First-principles data

gallium nitride, Ga-site Zn complexed with Ga-site In, charge 0, spin 1/2, about Cs symmetry, nucleus: Ga with 4 N at 1.91 to 1.95 Å, 3.8 Å from the atom with the most spin, mean of 2 alike by r²SCAN on HSE06 geometries => CQ(⁶⁹Ga) -8.05 MHz, site spin magnetisation (Voronoi-cell integration) -0.002 electrons